Computed values

RbTlAu$_2$I$_4$ in I222, no. 23, (001) slab, d$_{slab}$ = 8.7 Å | HISS+SOC | conduction band minimum below the vacuum level: 3.1 eV
Cs$_5$AuBr$_4$ in I4/mmm, no. 139, (100) slab, d$_{slab}$ = 10.2 Å | AM05 | conduction band minimum below the vacuum level: 1.1 eV
TiO$_2$, (001)-cut slab, around 7 angstroms thick, outermost titanium swapped out for tantalum | r²SCAN | conduction band minimum below the vacuum level: 3.3 eV
Bi2Ge2O7 in C2/m, (110) surface, 17.0 Å film | LDA | conduction band minimum below the vacuum level: 4.3 eV
ordered Mg$_{0.5}$Hg$_{0.5}$S, (010)-cut slab, thickness t ≈ 9 Å (ordered-cell indices), Zn substitution at the outermost Hg sites | LDA | conduction band minimum below the vacuum level: 4.3 eV
ordered LiMg$_{0.5}$Zn$_{0.5}$N in R3m, no. 160, (11$\bar{2}$0) slab, d$_{slab}$ = 5.2 Å | r²SCAN | conduction band minimum below the vacuum level: 2.8 eV
ordered Cd$_{0.5}$Hg$_{0.5}$S$_{0.25}$Te$_{0.75}$ in Cm, no. 8, (010) slab, d$_{slab}$ = 9.0 Å | GGA-PBEsol | conduction band minimum below the vacuum level: 4.3 eV
ordered Na$_{0.5}$Li$_{0.5}$O in P6$_3$/mmc, no. 194, (11$\bar{2}$0) slab, d$_{slab}$ = 4.9 Å | HISS | conduction band minimum below the vacuum level: 0.9 eV